crystal; space group; system; theory; remark; average electron effective mass [m_e]
ICl3; #2; at p = 1.5 GPa; mTASK; doubtful; 0.73